| crystal | space group | theory | single-axis rms displacement u_rms (Ag, 0 K) [Å] | single-axis rms displacement u_rms (In, 0 K) [Å] | single-axis rms displacement u_rms (S, 0 K) [Å] |
|---|---|---|---|---|---|
| AgInS₂ | R3̄m | r2SCAN | 0.052 | 0.040 | 0.055 |